Calculated properties

otherwise bare InAs(110), reaction AsH2* → AsH* + H* (decomposition of an adsorbed fragment; the group's H moves to a surface As atom that is three or more bonds from its site) at two bonded surface atoms (In-AsH2 and As-H), 1.57 nm² cell by r2SCAN+rVV10 (remark: the surface rearranged as it relaxed) => length of the new H-As bond in the product 1.51 Å
dissociation of adsorbed CH₃CH(CH₃)NCHCNCH(CH₃)CH₃ into adsorbed CH₃CH(CH₃)NCHCNC(CH₃)CH₃ and H on the Co/Si-terminated CoSi₂(110) surface by RPBE//rev-vdW-DF2 (remark: not checked against measurements) => reaction energy (each species adsorbed separately) 0.67 eV
Cl at the Σ9 (114)[1-10] symmetric tilt grain boundary in fcc Ir, substituting for Ir, 0.8 solute atoms per nm² by PBEsol + Landauer transport (remark: the same calculation in r2SCAN missed its lab check on pure metals' clean boundaries; a lower structure may exist; may not be converged) => specific resistance added to the clean boundary's 0.024 fΩ m², specific resistance 0.567 fΩ m², mean electron reflection probability 53.9 %, Landauer conductance per area 0.9499 ×10¹⁵ S/m²
parallel bilayer of H-WTe2 on ZrS2 in AbC AbA stacking, sites lettered from the bottom, anions in capitals, strained to a common lattice by r2SCAN+rVV10 (remark: not checked against measurements; rough, as the gap is nearly or fully closed) => interlayer spacing between the facing atomic planes 3.233 Å, electrostatic potential step (vacuum above minus below) 461.1 mV, interlayer shear mode of rigid layers 17.3 cm-1, interlayer breathing mode of rigid layers 31.3 cm-1, electron transfer from the lower layer to the upper -13.02 ×10¹² cm⁻²
aqueous H₂O₂/HCl oxidation of the Si-H bond, with SiH₂(SiH₃)-H as a cluster model of silicon, 3 further explicit waters, etchant at 1 mol/L, its parts already together, one-step oxidation by ωB97M-V/C-PCM//B3LYP-D4 (remark: this method missed its lab check; probably too high, as this functional overestimates saddles with a long O-O bond) => Gibbs energy of the transition state relative to the separated reactants (Si-O forms, H-O forms, Si-H breaks, O-O breaks and H transfer, 25 °C) 143.4 kJ/mol
amorphous phase of In-Ga-Zn-O with 2:3:1 cation stoichiometry, O atom (bonded to 2 In and 1 Ga; 2.94 Å from the defect) at interstitial H (charge -1; as a hydroxyl; nearest metals Ga at 2.1 Å, Ga at 2.3 Å, In at 2.4 Å, Zn at 2.7 Å and Zn at 3.2 Å) by LAK on r2SCAN geometries (remark: such values missed their lab check; a learned potential made the glass; the structure isn't a minimum in HSE06; metals trap two of the electrons, and in HSE06 such forms are almost never as stable as charge +1) => quadrupole coupling C_Q of ¹⁷O 4.14 MHz
h-boron nitride (P6₃/mmc), N_B-N_B pair, at the measured lattice, charge -1, spin 1/2, about C1 symmetry, nucleus: B with 3 N at 1.46 to 1.49 Å, 2.5 Å from the atom with the most spin by r2SCAN on HSE06 geometries (remark: a lower, rearranged state exists; in a test radical the isotropic part was over 25% off the all-electron value) => isotropic ¹¹B hyperfine coupling a 11.7 MHz, axial ¹¹B hyperfine coupling b (A∥ = a + 2b) 1.80 MHz
the gas-phase ion-pair formation e⁻ + AlMe2(dmp) → AlMe(dmp)⁺ + CH3⁻ + e⁻, dmp: 3-dimethylaminopropyl by CCSD(T)//ωB97X-D3(BJ) (remark: not checked against measurements) => thermochemical threshold energy at 0 K 8.31 eV
splitting of Al(CH₂CHCH₂)(C₂H₅)₂* into Al(C₂H₅)₂* and CH₂CHCH₂* on the NiAl(100) surface with aluminum as the outermost layer by r2SCAN+rVV10//rev-vdW-DF2 (remark: the same calculation in rev-vdW-DF2 missed its lab check; the top lies below the separated reactants or products) => activation barrier from the adsorbed reactant -0.02 eV, energy of the transition state relative to the gas-phase reactant -2.94 eV
Si(CH₃)₂(OC(CH₃)(CHC(CH₃)(O)))* → Si(CH₃)(OC(CH₃)(CHC(CH₃)(O)))* + CH₃* on the Cu(111) surface by harmonic transition-state theory on RPBE//rev-vdW-DF2 => log10 of the forward rate constant in s⁻¹ (200 °C) -1.0, log10 of the forward rate constant in s⁻¹ (300 °C) 1.5, log10 of the forward rate constant in s⁻¹ (400 °C) 3.3, log10 of the backward rate constant in s⁻¹ (300 °C, per site at unit coverages) 9.5
bixbyite indium oxide, Rh_In, charge +1, spin 1/2, on the In site with 6 O at a mean 2.18 Å, about Ci symmetry, nucleus: In with 6 O at 2.13 to 2.24 Å, 3.34 Å from the atom with the most spin, mean of 2 alike by DD-PBE0 on HSE06 geometries => quadrupole coupling eQVzz/h of ¹¹⁵In 135 MHz, net spin on the atom (in its Voronoi cell) -0.001 electrons
amorphous ternary oxide containing gallium and zinc in a mole ratio of 5 to 1, O atom (bonded to 3 Ga; 2.83 Å from the defect) at interstitial H (charge +1; as a hydroxyl; nearest metals Ga at 2.4 Å, Ga at 2.4 Å, Ga at 2.8 Å, Zn at 2.9 Å and Ga at 3.0 Å) by LAK on r2SCAN geometries (remark: such values missed their lab check; a learned potential made the glass) => quadrupole coupling C_Q of ¹⁷O 5.46 MHz
initially bare 4H-SiC(11-20), after adsorbing 29.8 O per nm², 1.07 nm² cell by r2SCAN+rVV10 (remark: a rebuilt layer, which a real surface needn't reach) => mean Bader charge before the modification (surface Si bonded to 1 O of the added atoms) 2.89 e, mean Bader charge after the modification (surface Si bonded to 1 O of the added atoms) 2.93 e, mean length of the intact back bonds to C before the modification (surface Si bonded to 1 O of the added atoms) 1.888 Å, mean length of the intact back bonds to C after the modification (surface Si bonded to 1 O of the added atoms) 1.938 Å
Pb2ZrTiO6 (R3m), interstitial Pd by HSE06 (remark: a lower state may be missing; less sure for a partly filled d or f shell; the host's gap is unsure; this method missed its lab check) => transition level above valence band (+2/+1) 2.14 eV, transition level below conduction band (+2/+1) 1.77 eV, transition level above valence band (+1/0) 2.56 eV, transition level below conduction band (+1/0) 1.36 eV
clean Ru(0001) surface, surface Ru atom (bonded to 9 Ru, and to Ru of the adsorbate; level with the adsorbate-free surface's top heavy atom; one of 3 alike) beside the adsorbed product of the step Ru(EtCp)2 → Ru(EtCp)* + EtCp*, coverage 0.99 per nm² by PBEsol ΔSCF on r2SCAN+rVV10 geometries (remark: its lab check passed, but had no case like this; the product may have lower forms) => core-level Ru 3d5/2 binding energy (from the Fermi level, calibrated to one measured line) 279.83 eV, core-level Ru 3d5/2 binding-energy shift (relative to the substrate's own line) -0.16 eV
Al₃Y intermetallic (P6₃/mmc), Nᵢ-V_Y pair by RPBE + defect scattering theory (remark: not checked against measurements; only metastable, as the same atoms are lower as a pair) => residual resistivity in the dilute limit (averaged over directions) 58.0 μΩ cm per at.%
cubic yttrium oxide (Ia3̄), Ge_Y-Si_Y pair, charge 0, C1 symmetry, local vibrational mode: the 3rd highest of 4, mainly a stretch of O-Si by r²SCAN (remark: its lab check passed, but had no case like this) => isotope shift of the harmonic wavenumber (³⁰Si in place of ²⁸Si at the defect's Si) -8.3 cm-1
fluorinated wurtzite ZnO(101̄0) with 11.9 F/nm², ligand transfer F* + In(CH3)3 → CH3* + InF(CH3)2, which hands CH3 to a top Zn atom (originally bonded to 4 F and 1 O), 1.34 nm² cell by rev-vdW-DF2//r2SCAN+rVV10 (remark: r2SCAN+rVV10 missed its lab check on barriers; a higher saddle may lie on the way; a more strongly bound state lies off this path; the barrier may be largely the molecule's release from another site; the surface is metastable, as it has a lower form) => overall barrier (largest rise from any state to a later one, desorption included) 1.37 eV
amorphous phase of In-Ga-Zn-O with 5:1:3 cation stoichiometry, O atom (neighbours Ga at 1.85 Å (which has 4 O), Zn at 2.04 Å (4 O), In at 2.11 Å (5 O), Zn at 2.26 Å (4 O); 3.52 Å from the defect) at an O vacancy (charge +2; the missing O was bonded to 1 In, 1 Ga and 1 Zn; nearest metals Ga at 1.8 Å, Zn at 2.1 Å, In at 2.4 Å, Zn at 3.3 Å and In at 3.4 Å) by r²SCAN (remark: such values missed their lab check; a learned potential made the glass) => quadrupole coupling C_Q of ¹⁷O -2.71 MHz, field-gradient asymmetry η 0.80
AlH(CH₃)₂(ad) → Al(CH₃)₂(ad) + H(ad) on Al/Rh-terminated RhAl(110) precovered with CH₂CHCH₂ at 3.0 × 10¹⁴ cm⁻², 1.01 nm² cell by harmonic transition-state theory on r2SCAN+rVV10//rev-vdW-DF2 (remark: the same calculation in rev-vdW-DF2 missed its lab check on clean surfaces' barriers) => log10 of the forward rate constant in s⁻¹ (200 °C) 11.7, log10 of the forward rate constant in s⁻¹ (300 °C) 11.9, log10 of the forward rate constant in s⁻¹ (400 °C) 12.1, log10 of the backward rate constant in s⁻¹ (300 °C, per site at unit coverages) 10.0, log10 of the reaction probability per collision from the gas (300 °C, if the layer doesn't block it) 0.0
gaseous OsS, name: osmium monosulfide by binary-encounter-Bethe (BEB) theory on G0W0 levels//ωB97X-D3(BJ) (remark: not checked against measurements) => total electron-impact ionization cross section at 70 eV 10.9 Å², total electron-impact ionization cross section at 100 eV 10.2 Å², total electron-impact ionization cross section at 200 eV 7.77 Å², total electron-impact ionization cross section at 500 eV 4.45 Å², total electron-impact ionization cross section at 1000 eV 2.67 Å²
low-cristobalite SiO₂(101) (single-silanol coverage: 4.9 nm⁻²), band of the Si-O stretch of OH bonded to Si (mixed with the motion of the slab's own bonds; 2 modes per cell) at the reacting site after the step O-MoCl4* + SiH4 → O-MoHCl3* + SiH3Cl (earlier: MoCl5 binds at O-H and loses Cl as HCl), 1.6 nm² cell by rev-vdW-DF2 (remark: not checked against measurements; the product may have lower forms) => infrared intensity (per cell, field normal to the surface) 19 km/mol
polar orthorhombic (Pca21) HfO2 with Na on 6.25% of the cation sites and compensating vacancies on 4.69% of the O sites, stress-free, one quasi-random Hf30Na2O61 cell, uniform polarization reversal through the tetragonal structure by r2SCAN+rVV10 (remark: the tetragonal structure is distorted) => volume per cation site (at the transition state) 33.40 Å³, calculated band gap (at the transition state) 4.5 eV
amorphous phase of In-Ga-Zn-O with 1:4:1 cation stoichiometry, Ga atom (bonded to 5 O; to 4 O without the defect; 2.84 Å from the defect) at an O vacancy (charge +2; the missing O was bonded to 3 Ga; nearest metals Ga at 2.4 Å, Ga at 2.8 Å, Ga at 2.9 Å, Ga at 3.2 Å and Ga at 3.3 Å) by HSE06 on r2SCAN geometries (remark: such values missed their lab check; a learned potential made the glass; includes a lasting rearrangement of the glass) => quadrupole coupling C_Q of ⁷¹Ga -15.8 MHz
amorphous phase of In-Ga-Zn-O with 1:2:1 cation stoichiometry, Ga atom (with a share of the trapped electrons; neighbours O at 1.87, 1.90 and 1.98 Å; nearest metal In at 2.66 Å; 1.6 Å from the defect) at an O vacancy (charge 0; the missing O was bonded to 1 In and 2 Ga; nearest metals Ga at 1.6 Å, In at 1.9 Å, Ga at 2.4 Å, Zn at 2.8 Å and In at 3.6 Å) by r2SCAN ΔSCF (remark: not checked against measurements; a learned potential made the glass) => core-level Ga 2p binding-energy shift (relative to its element's mean in the defect-free film) -0.41 eV
amorphous phase of In-Ga-Zn-O with 1:1:2 cation stoichiometry, O atom (bonded to 4 Zn; 2.79 Å from the defect) at an O vacancy with one H 3.1 Å away (charge -1; as H on metal; the missing O was bonded to 1 In, 1 Ga and 2 Zn; the metals nearest to the vacant site are In at 1.7 Å, In at 2.1 Å, Zn at 2.2 Å, Ga at 2.7 Å and Zn at 3.2 Å) by r²SCAN (remark: not checked against measurements; a learned potential made the glass; metals trap two of the electrons, and in HSE06 such forms are almost never as stable as charge +1; includes a lasting rearrangement of the glass; without the cell's charged background, about 0.2 eV higher per unit of positive charge; with the core hole its sign may differ) => initial-state O 1s binding-energy shift (relative to its element's mean in the defect-free film) 0.05 eV, initial-state O 1s binding-energy shift (relative to the same atom without the defect) -0.21 eV
cubic BN (F-43m) with Si at 1.56% of the N positions and a dopant density of 1.3 × 10²¹ /cm³, periodic array of neutral dopants, at the undoped r2SCAN lattice, site symmetry 3m by r²SCAN (remark: not checked against measurements; another form is close in energy, and other methods may prefer it) => mean linear lattice strain if the cell were freed 0.553 %, linear lattice strain per dopant density 4.16 Å³, calculated change in the band gap from the dopants' lattice strain alone -0.022 eV
HfO₂:Ce (Pca2₁, Ce on 12.5% of cation sites), (111) film at +2% biaxial strain, one quasi-random Hf28Ce4O64 cell, uniform polarization reversal with the polar and spacer layers swapping roles by r2SCAN+rVV10 (remark: not checked against measurements; another path to the same state is lower) => switching barrier 56.2 meV per formula unit
free-standing (001) slab of monoclinic (P21/c) HfO₂ with 6 cation layers, 2×1 cell, bare, doped with 2 Sm for Hf and 1 O vacancy per 53 Å² cell, dopants in the outermost cation layer by r2SCAN+rVV10 (remark: not checked against measurements; includes a lasting rearrangement of the host) => mean effective coordination number of Sm 4.65, mean bond length of Sm 2.290 Å, mean Bader charge of Sm 2.14 e, shortest distance from Sm to Sm 4.54 Å, shortest distance from Sm to O vacancy 2.28 Å, mean change in the bond vectors far from the dopants 0.03 Å
amorphous ternary oxide containing indium and gallium in a mole ratio of 1 to 1, In atom (with a share of the trapped electrons; neighbours O at 2.11, 2.20, 2.24 and 2.33 Å; nearest metal In at 2.66 Å; 3.5 Å from the defect) at interstitial H (charge -1; as a hydroxyl; nearest metals Ga at 2.3 Å, Ga at 2.6 Å, In at 2.6 Å, Ga at 2.6 Å and In at 2.7 Å) by r2SCAN ΔSCF (remark: not checked against measurements; a learned potential made the glass; metals trap two of the electrons, and in HSE06 such forms are almost never as stable as charge +1; includes a lasting rearrangement of the glass; without the cell's charged background, about 0.2 eV higher per unit of positive charge) => core-level In 3d binding-energy shift (relative to its element's mean in the defect-free film) -0.43 eV
Si(110) with a full layer of H, one on each top Si atom, etch step (*Si)(*SiH)2SiBr + Br(g) → (*SiH)2SiBr2 + *Si• (Br• breaking the Si-Si back bond), 1.25 nm² cell by HSE06-D3(BJ)//r2SCAN+rVV10 with a ωB97M-V cluster correction (remark: not checked against measurements; without the halogen atom's spin-orbit coupling) => adsorption energy before reaction (negative if bound) -0.33 eV, reaction energy (from the separated reactants to the product) -0.95 eV
product-side complex in the gas-phase protolytic ligand exchange Hf(CH₃O)₄ + HI → Hf(CH₃O)₃I + CH₃OH, singlet by PW6B95-D3(BJ)//ωB97X-D3(BJ) (remark: not checked against measurements) => enthalpy at 298 K relative to the separated reactants -82.6 kJ/mol